We ran ωB97M-V//ωB97X-D3(BJ) on the gas-phase reaction MoOF4 + Si(OCH3)(OSiH3)3 → MoO(CH3O)F3 + SiF(OSiH3)3 (second reactant: a molecular model of a methoxy group; surface modeled: silica) (remark: not checked against measurements) and found that its enthalpy of activation at 298 K (singlet pathway, from separated reactants) is -5.4 kJ/mol. When the gas-phase reaction SnH3Et → SnH2 + C2H6 is calculated with PBE0-D3(BJ) (remark: not checked against measurements), the enthalpy of activation at 298 K (one step) is 213.4 kJ/mol and the ΔS‡ (298 K, 1 bar), one step is 9 J/(mol K). When the reaction SiCl(CH3)3(g) + Si2H6(g) → CH3Si(CH3)2SiH3(g) + SiH3Cl(g) is calculated with r²SCAN-D4//ωB97X-D3(BJ) (remark: not checked against measurements), the enthalpy of activation at 298 K (singlet pathway, from separated reactants) is 250.4 kJ/mol. When the gas-phase addition reaction of WO2Cl2 with H2O giving WO(OH)2Cl2 is calculated with r²SCAN-D4//ωB97X-D3(BJ) (remark: not checked against measurements), the enthalpy of activation at 298 K (singlet pathway, from separated reactants) is 31.7 kJ/mol. We ran ωB97M-V//PBE0-D3(BJ) on the gas-phase reaction Fe(iPr-amd)3 + H2O → Fe(OH)(iPr-amd)2 + HiPr-amd (iPr-amd: N,N'-diisopropylacetamidinato) (remark: not checked against measurements; a ground state's spin is unsure; the barrier from the reactants' complex may be much higher) and found that its single-step enthalpy of the transition state relative to separated reactants at 298 K is 40.6 kJ/mol, its Gibbs free energy of activation at 298 K and 1 bar (one step, relative to separated reactants) is 94 kJ/mol, its Gibbs free energy of activation at 500 K and 1 bar (one step, relative to separated reactants) is 129 kJ/mol and its Gibbs free energy of activation at 700 K and 1 bar (one step, relative to separated reactants) is 165 kJ/mol. When the gas-phase protolysis CoCp(CO)2 + HCl → CoCl(CO)2 + CpH is calculated with PW6B95-D3(BJ)//ωB97X-D3(BJ) (remark: the same calculation in ωB97M-V missed its lab check on activation energies), the enthalpy of activation at 298 K (singlet pathway, from separated reactants) is 113.2 kJ/mol. When the gas-phase reaction Ti(tBu)(NMe2)3 → TiH(NMe2)3 + Me2C=CH2 is calculated with ωB97M(2)//PBE0-D3(BJ) (remark: not checked against measurements), the enthalpy of activation at 298 K (one step) is 153.1 kJ/mol. We ran PW6B95-D3(BJ)//ωB97X-D3(BJ) on the gas-phase protolysis Ir(acac)(CO)2 + HCl → IrCl(CO)2 + Hacac (Hacac: acetylacetone (enol), acac: acetylacetonate) (remark: the same calculation in ωB97M-V missed its lab check on activation energies; the saddle lies below the separated products) and found that its enthalpy of activation at 298 K (singlet pathway, from separated reactants) is 72.1 kJ/mol. When the gas-phase proton-transfer reaction TaF5 + HCl → TaClF4 + HF is calculated with r²SCAN-D4//ωB97X-D3(BJ) (remark: the same calculation in ωB97M-V missed its lab check on activation energies; the saddle lies below the separated products), the enthalpy of activation at 298 K (singlet pathway, from separated reactants) is 5.4 kJ/mol. We ran PBE0-D3(BJ)//ωB97X-D3(BJ) on the gas-phase protolysis SiH3N(CH3)2 + HCOOH → SiH2(N(CH3)2)(OCHO) + H2 (remark: the same calculation in ωB97M-V missed its lab check on activation energies) and found that its enthalpy of activation at 298 K (singlet pathway, from separated reactants) is 70.4 kJ/mol. We ran PBE0-D3(BJ)//ωB97X-D3(BJ) on the abstraction SiH3Cl(g) + H(g) → SiH3(g) + HCl(g) (remark: the same calculation in ωB97M-V missed its lab check on activation energies; a lower saddle may exist) and found that its enthalpy barrier at 298 K with respect to the free reactants on the doublet potential energy surface is 60.7 kJ/mol. We ran CCSD(T)//ωB97X-D3(BJ) on the reaction ZrCl4(g) + SiHCl3(g) → Zr(SiCl3)Cl3(g) + HCl(g) (remark: not checked against measurements; its basis overbinds saddles with such heavy atoms, so the barrier is probably too low) and found that its enthalpy of activation at 298 K (singlet pathway, from separated reactants) is 196.4 kJ/mol. When the gas-phase reaction Al(N(CH3)2)(C2H5)2 → AlH(C2H5)2 + CH3NCH2 is calculated with RPBE//PBE0-D3(BJ) (remark: the same calculation in ωB97M-V missed its lab check on main-group barriers; the saddle lies below the separated products), the activation enthalpy at 298 K (one step) is 139.1 kJ/mol. When the gas-phase reaction SiI3OH → SiI2O + HI is calculated with r²SCAN+rVV10//PBE0-D3(BJ) (remark: the same calculation in ωB97M-V missed its lab check on main-group barriers; the saddle lies below the separated products), the activation enthalpy at 298 K (one step) is 213.4 kJ/mol. When the gas-phase reaction HCl + SiF(OSiH3)3 → HF + SiCl(OSiH3)3 (second reactant: a molecular model of a fluoride; surface modeled: silica) is calculated with ωB97M-V//ωB97X-D3(BJ) (remark: not checked against measurements), the enthalpy of activation at 298 K (singlet pathway, from separated reactants) is 155.5 kJ/mol. We ran PBE0-D3(BJ)//ωB97X-D3(BJ) on the gas-phase reaction H2O + SiH(NH2)3 → H2 + Si(OH)(NH2)3 (second reactant: a molecular model of a hydride on nitride; surface modeled: silicon nitride) (remark: not checked against measurements) and found that its enthalpy of activation at 298 K (singlet pathway, from separated reactants) is 110.0 kJ/mol.